We ran r2SCAN+rVV10 on F6 Nb1 O2 V1 (space group Cm, no. 8) and found that its formation energy is -3.0 eV per atom.
We ran r2SCAN meta-GGA on TaMnGa6 (space group P4/mmm) and found that its calculated band gap is 0.0 eV.
We ran the study of a defect (r2SCAN, against HSE06's band edges) on a N dopant on an O site in La1 O6 Rh3 (space group C2/m, no. 12) and found that its defect's formation energy in mid-gap, under the growth that favours it is 2.32 eV.
We ran HSE06 hybrid DFT on Bi2 O3 (space group Cmcm, no. 63) and found that its calculated least direct gap is 3.51 eV, its density is 8.33 g/cm³ and its energy above competing phases is 24 meV/atom. In experiments on Bi2 O3 (α, P21/c), the density is 9.39 g/cm³. In experiments on Bi2 O3 (β, tetragonal, P-421c), the band gap is 2.58 eV.